Calculated properties

Compound	Symmetry	Case	Theory	Remark	Result
ScNiSi3	Cmmm	(100) surface, 7.6 Å film	r2SCAN+rVV10	-	surface energy σ 1.81 J/m2
triclinic Zn3CdAs4O14	P1, no. 1	-	DFT (LDA)	doubtful: it includes the strain energy of another functional's geometry	mixing enthalpy with respect to P-1 Zn2As2O7 and P-1 Cd2As2O7 -1.930 meV per atom
monoclinic La4Bi2AsN2(0 1 0) slab	C2/m, no. 12	d_slab = 8.3 Å	BEEF-vdW	doubtful: it includes the strain energy of another functional's geometry	surface energy σ 0.73 J/m2
monoclinic Ca5VO6	C2/m, no. 12	neutral O vacancy defect (site 2 of 2), 36-atom host supercell	HISS	not the ground state	computed maximum gap around the Fermi energy 2.018 eV; computed E_gap (HOMO-LUMO) 2.018 eV; net spin magnetization integrated over the cell 9 μ_B; maximum spin magnetic moment on a single atom 2.550 μ_B
trigonal CoPbO6At	P312, no. 149	neutral interstitial F atom, 27-atom host supercell	DFT (LDA)	-	computed E_gap (HOMO-LUMO) 0.000 eV
rhombohedral LaAu4ZnAl2	R-3m, no. 166	Ga-on-Zn substitution, 1 out of 4	DFT-HSE06	-	electronic DOS in a window of about ±0.4 eV centered on the Fermi energy 0.345 states/eV per atom
NaCl-type plutonium monobismuthide	-	-	DFT-HSE06	not the ground state	net magnetic moment μ 2.57 μ_B/atom
CoNi2	-	(0001) film, about 12 Å thick ({111} on the underlying cubic axes)	PBEsol+SOC	-	vacuum work function 5.01 eV
tetragonal Zr3Fe2Au(1 0 1) slab	P4/mmm, no. 123	d_slab = 8.9 Å	DFT-PBEsol	-	surface energy σ 2.13 J/m2
Ta4Rh3	P6/mmm	neutral Ta vacancy (15-fold site), 28-atom cell, Rh-rich	r2SCAN+SOC	doubtful: it includes the strain energy of another functional's geometry	E_form 3.40 eV
monoclinic ordered Ba0.2Ca0.8Te	C2/m, no. 12	-	DFT-r2SCAN	-	volume 34.7 Å³ per atom
orthorhombic Na2CdBrCl3	Amm2, no. 38	-	PET-OMAD-S (machine-learned potential)	-	polycrystalline transverse sound velocity 1.705 km s⁻¹; Debye temperature ΘD from the average sound velocity 191.6 K
monoclinic Ta2Mo2Se7Te	Pm, no. 6	-	SG4	-	electronic DOS in a window of about ±0.4 eV centered on the Fermi energy 0.578 states/eV per atom
tetragonal MgTiCu4	P4/mmm, no. 123	neutral Ti-on-Cu antisite defect (9-fold site), 24-atom host supercell	DFT-PBEsol	-	electronic DOS in a window of about ±0.4 eV centered on the Fermi energy 0.681 states/eV per atom; spin polarisation of the electronic states near the Fermi level 7.78 %; maximum spin magnetic moment on a single atom 0.651 μ_B
MgZn3Cd6S2Te8	P1	-	DFT-r2SCAN	-	density ρ 5.352 g/cc; average nearest-neighbor distance 2.607 angstrom; unit cell dimension a 7.657 angstrom; lattice parameter b 7.657 angstrom; unit cell dimension c 11.73 angstrom; average distance between each Mg atom and its closest neighbour 2.443 angstrom
CaY2As2	P4/mbm	-	v2-sregTM	-	electronic DOS in a window of about ±0.2 eV centered on the Fermi energy 0.276 states/eV per atom